{"compound": "six-coordinated surface site of GaF3(01-12)", "system": "ligand transfer F* + TiCl4 → Cl* + TiFCl3, which hands Cl to a top Ga atom (originally bonded to 6 F), 2.01 nm² cell", "method": "r²SCAN+rVV10", "remark": "the saddle covers only part of the step; the saddle may be that of another motion", "Cl-Ga distance at the transition state (a bond that the reaction forms) [Å]": 2.75, "Ti-F distance at the transition state (a bond that the reaction forms) [Å]": 1.78, "Ti-Cl distance at the transition state (a bond that the reaction breaks) [Å]": 4.06, "F-Ga distance at the transition state (a bond that the reaction breaks) [Å]": 2.29, "lower bound on the transition state's imaginary frequency [cm-1]": 74}